At the transition-state theory on ωB97M-V//PBE0-D3(BJ) level, the gas-phase reaction SiH3(OtBu) → SiH2 + tBuOH (remark: not checked against measurements) shows a log10(k∞/s⁻¹) at 200 °C of -21.4, a log10(k∞/s⁻¹) at 300 °C of -15.3 and a log10(k∞/s⁻¹) at 400 °C of -11.0.
At the ωB97M-V//PBE0-D3(BJ) level, the gas-phase reaction Ta(NEt)(OH)3 → Ta(NEt)(OH)2 + OH (remark: not checked against measurements) shows a ΔH_diss(298 K) of the bond of 518.9 kJ mol⁻¹, a ΔG_r at 298 K and 1 bar of 468 kJ mol⁻¹, a ΔG_r at 500 K and 1 bar of 434 kJ mol⁻¹ and a ΔG_r at 700 K and 1 bar of 401 kJ mol⁻¹.
According to B2GP-PLYP-D3(BJ)//ωB97X-D3(BJ), the electron-induced loss of a singly charged oxygen cation from gas-phase PbOCl leaving neutral PbCl and 2 free electrons (remark: not checked against measurements) has a thermochemical onset at 0 K of 16.22 eV.
According to DFT (r2SCAN), an In atom (bonded to 6 O; to 5 O without the defect; 3.10 Å from the defect) at interstitial H (charge -1; as H on metal; nearest metals In at 1.7 Å, In at 2.0 Å, In at 3.0 Å, In at 3.1 Å and In at 3.1 Å) in amorphous In2O3 (remark: not checked against measurements; a learned potential made the glass; usually not the lowest form at this charge; includes a lasting rearrangement of the glass; without the cell's charged background, about 0.2 eV higher per unit of positive charge; with the core hole its sign may differ) has an initial-state In 1s core-level binding energy shift relative to the In average in the defect-free film of 0.08 eV and a change in the atom's initial-state In 1s binding energy on introducing the defect of 0.12 eV.